Calculated properties

formula  space group  theory  computed energy gap [eV]
Au3 Cs1 Te2  P-3m1, no. 164  HSEsol  2.48